Computed values

formula & case & functional & remark & core-level N 1s binding-energy shift (relative to the same atom without the defect) [eV] & initial-state part of the N 1s shift (relative to the same atom without the defect) [eV] & final-state (screening) part of the N 1s shift (relative to the same atom without the defect) [eV] \\
\hline
pseudomorphic Al0.25Ga0.75N/GaN(0001) & N atom (bonded to 1 H at 1.00 Å and 3 Ga at 1.95 to 1.96 Å; bonded to the added H; 3.8 Å into the GaN from the interface at the N face (000-1) of GaN) at interstitial H (charge +1; 2.8 Å into the GaN from the interface at the N face (000-1) of GaN) in a stack & PBEsol ΔSCF on HSE06 geometries & atoms' shifts narrowly missed their lab check; one small model of the interface; the alloy is an ordered stand-in & 1.08 & 0.70 & 0.38 \\